Calculated properties

compound & space group & functional & result \\
\hline
YCo2RhB2 & Cmmm & r²SCAN & field gradient Vzz (Rh) -7.28 ×10²¹ V/m²; field gradient's asymmetry (Rh) 0.56; field gradient Vzz (B) -0.28 ×10²¹ V/m²; field gradient's asymmetry (B) 0.40; quadrupole coupling size (B) 0.278 MHz; highest NQR line (B) 0.143 MHz \\
Ir$_2$Mg$_2$Si$_3$ & C2/m, monoclinic & r²SCAN & field gradient Vzz (Mg) -2.13 ×10²¹ V/m²; field gradient's asymmetry (Mg) 0.67; quadrupole coupling size (Mg) 10.2 MHz; highest NQR line (Mg) 2.86 MHz \\
(H3O)4(SO4)2·9H2O & Cm & r2SCAN+rVV10 & field gradient Vzz (S) 1.19 ×10²¹ V/m²; field gradient's asymmetry (S) 0.97; quadrupole coupling size (S) 2.00 MHz; highest NQR line (S) 1.15 MHz \\
Mn$_4$Cu$_3$O$_{12}$ & Immm, orthorhombic & r2SCAN+U & field gradient Vzz (Mn) -4.13 ×10²¹ V/m²; field gradient's asymmetry (Mn) 0.03; quadrupole coupling size (Mn) 33.0 MHz; highest NQR line (Mn) 9.89 MHz \\
Nd2PdGa12 & P4/nbm & r²SCAN & field gradient Vzz (Pd) 1.25 ×10²¹ V/m²; field gradient's asymmetry (Pd) 0.00; quadrupole coupling size (Pd) 20.0 MHz; highest NQR line (Pd) 5.99 MHz \\
Zn$_6$Pt$_5$Rh & P2/m, monoclinic & r²SCAN & field gradient Vzz (Rh) 6.58 ×10²¹ V/m²; field gradient's asymmetry (Rh) 0.14 \\
RhLa$_4$Sb & C2/c, monoclinic & r²SCAN & field gradient Vzz (Rh) 19.4 ×10²¹ V/m²; field gradient's asymmetry (Rh) 0.39; field gradient Vzz (Sb) 9.98 ×10²¹ V/m²; field gradient's asymmetry (Sb) 0.01; quadrupole coupling size (Sb) 131 MHz; highest NQR line (Sb) 39.3 MHz \\
Rb2TlBiBr6 & P21/c & r2SCAN+rVV10 & field gradient Vzz (Rb) -1.82 ×10²¹ V/m²; field gradient's asymmetry (Rb) 0.61; quadrupole coupling size (Rb) 5.89 MHz; highest NQR line (Rb) 3.12 MHz; field gradient Vzz (Tl) 3.85 ×10²¹ V/m²; field gradient's asymmetry (Tl) 0.45 \\
Cd$_2$RuC$_6$N$_6$ & P$\bar{3}$1m, trigonal & r²SCAN & field gradient Vzz (C) -6.74 ×10²¹ V/m²; field gradient's asymmetry (C) 0.19; field gradient Vzz (N) -5.08 ×10²¹ V/m²; field gradient's asymmetry (N) 0.17; quadrupole coupling size (N) 2.51 MHz; highest NQR line (N) 1.99 MHz \\
Ag$_2$Br$_{13}$ & P$\bar{1}$, triclinic & r2SCAN+rVV10 & field gradient Vzz (Ag) -4.61 ×10²¹ V/m²; field gradient's asymmetry (Ag) 0.94 \\
InZnPdRh & Pmmm, orthorhombic & r²SCAN & field gradient Vzz (Rh) 2.64 ×10²¹ V/m²; field gradient's asymmetry (Rh) 0.65; field gradient Vzz (Pd) 7.08 ×10²¹ V/m²; field gradient's asymmetry (Pd) 0.32; quadrupole coupling size (Pd) 113 MHz; highest NQR line (Pd) 33.3 MHz \\
V$_2$MgCuBa$_2$F$_{14}$ & C2/c, monoclinic & r2SCAN+U & field gradient Vzz (Ba) -4.66 ×10²¹ V/m²; field gradient's asymmetry (Ba) 0.38; quadrupole coupling size (Ba) 26.6 MHz; highest NQR line (Ba) 13.6 MHz; field gradient Vzz (Cu) -18.5 ×10²¹ V/m²; field gradient's asymmetry (Cu) 0.09 \\
BiAl5Sr5 & P-6m2 & r²SCAN & field gradient Vzz (Bi) -3.62 ×10²¹ V/m²; field gradient's asymmetry (Bi) 0.00; quadrupole coupling size (Bi) 36.9 MHz; highest NQR line (Bi) 6.15 MHz \\
NiMg$_3$O$_4$ & Cmmm, orthorhombic & r2SCAN+U & field gradient Vzz (Ni) 0.077 ×10²¹ V/m²; field gradient's asymmetry (Ni) 0.65; quadrupole coupling size (Ni) 0.301 MHz; highest NQR line (Ni) 0.161 MHz \\
YTeCl & Pmmn, orthorhombic & r2SCAN+rVV10 & field gradient Vzz (Y) -3.07 ×10²¹ V/m²; field gradient's asymmetry (Y) 0.65; field gradient Vzz (Te) 5.11 ×10²¹ V/m²; field gradient's asymmetry (Te) 0.10; field gradient Vzz (Cl) -4.26 ×10²¹ V/m²; field gradient's asymmetry (Cl) 0.74 \\
Zn$_3$CuZr$_2$ & P6$_3$/mmc, hexagonal & r²SCAN & field gradient Vzz (Zr) 2.92 ×10²¹ V/m²; field gradient's asymmetry (Zr) 0.00; quadrupole coupling size (Zr) 12.4 MHz; highest NQR line (Zr) 3.73 MHz; field gradient Vzz (Cu) 1.74 ×10²¹ V/m²; field gradient's asymmetry (Cu) 0.00 \\